* CsPdPaSe3 (space group P2_1/m): r²SCAN+rVV10 Pd-4d N(EF) per eV per Pd atom 0.19, Pa-6d N(EF) per eV per Pa atom 0.14, Pa-5f N(EF) per eV per Pa atom 1.81, Se-4p N(EF) per eV per Se atom 0.075